DFT results

[HSE06] ordered In0.8Al0.2P0.4Sb0.6(010) (space group Imm2), 6.6 Å film: mean distance to the nearest neighbour = 2.649 Å, distance between the film's outermost nuclei = 5.200 Å, shortest distance between two atoms = 2.459 Å
[r2SCAN] Al5Ni2PtCo2(110) (space group P4/mmm), 4.0 Å film: mean distance to the nearest neighbour = 2.428 Å, distance between the film's outermost nuclei = 2.191 Å, shortest distance between two atoms = 2.400 Å
[PBEsol] In5Hf2, (100)-oriented film, about 10 Å thick, with Zn for the outermost In: mean distance to the nearest neighbour = 2.883 Å, height between the outermost atoms = 8.844 Å, distance from a replaced site to the nearest atom of the rest of the film = 2.657 Å
[PBEsol] Al4CuRu, (100)-oriented film, about 12 Å thick, with Ga for the outermost Al: mean distance to the nearest neighbour = 2.496 Å, height between the outermost atoms = 10.28 Å, distance from a replaced site to the nearest atom of the rest of the film = 2.462 Å
[r2SCAN] PtRh2Ir(110) (space group P4/mmm), 5.7 Å film: mean distance to the nearest neighbour = 2.641 Å, distance between the film's outermost nuclei = 3.782 Å, shortest distance between two atoms = 2.615 Å
[PBEsol] La2PdNiCu (space group P21/m), (110) surface, 14.1 Å film: mean distance to the nearest neighbour = 2.644 Å, distance between the film's outermost nuclei = 13.05 Å, shortest distance between two atoms = 2.467 Å
[HSE06] PdRbCsSe2(010) (space group Imm2), 19.0 Å film: mean distance to the nearest neighbour = 2.883 Å, distance between the film's outermost nuclei = 18.42 Å, shortest distance between two atoms = 2.494 Å
[r2SCAN] Ru2Y3Ge4(010) (space group C2/m), 4.3 Å film: mean distance to the nearest neighbour = 2.539 Å, distance between the film's outermost nuclei = 2.520 Å, shortest distance between two atoms = 2.386 Å
[r2SCAN] ordered ScPtGa1.5Al0.5(010) (space group Cm), 6.3 Å film: mean distance to the nearest neighbour = 2.587 Å, distance between the film's outermost nuclei = 4.583 Å, shortest distance between two atoms = 2.496 Å
[r2SCAN] ZrTiSn (space group P-62m), (10-10) surface, 6.4 Å film: mean distance to the nearest neighbour = 2.835 Å, distance between the film's outermost nuclei = 4.827 Å, shortest distance between two atoms = 2.738 Å
[r2SCAN] Si2CGe(010) (space group Cm), 10.0 Å film: mean distance to the nearest neighbour = 1.905 Å, distance between the film's outermost nuclei = 8.809 Å, shortest distance between two atoms = 1.778 Å
[PBEsol] YRhZn, (10-10) film, about 12 Å thick (on the ordered crystal's own axes), with Co for the outermost Rh: mean distance to the nearest neighbour = 2.615 Å, height between the outermost atoms = 10.68 Å, distance from a replaced site to the nearest atom of the rest of the film = 2.450 Å
[r2SCAN] Ca2Ni2Ga3 (space group C2/m), (100) surface, 4.5 Å film: mean distance to the nearest neighbour = 2.441 Å, distance between the film's outermost nuclei = 2.953 Å, shortest distance between two atoms = 2.374 Å
[PBEsol] Sr2AuN (space group P21/m), (110) surface, 8.9 Å film: mean distance to the nearest neighbour = 2.523 Å, distance between the film's outermost nuclei = 8.750 Å, shortest distance between two atoms = 2.294 Å
[r2SCAN] Ga4PdSc5(110) (space group P4/mmm), 4.7 Å film: mean distance to the nearest neighbour = 2.809 Å, distance between the film's outermost nuclei = 2.713 Å, shortest distance between two atoms = 2.657 Å
[r2SCAN] BaRhIn2 (space group Cmcm), (001) surface, 16.0 Å film: mean distance to the nearest neighbour = 2.812 Å, distance between the film's outermost nuclei = 14.92 Å, shortest distance between two atoms = 2.683 Å